DFT results

Calculations on AgAlMo8Nb4Ti2 (C2/m) (-0.8% [100] uniaxial strain) with r2SCAN meta-GGA yield a first-shell Al bond distance (max.) of 2.779 Å and a mean transverse normal strain of 0.268 %.
Calculations on AgAlO2 (Pna21) (+1% [010] uniaxial strain) with r2SCAN meta-GGA yield a first-shell Al bond distance (max.) of 1.764 Å and a mean transverse normal strain of -0.405 %.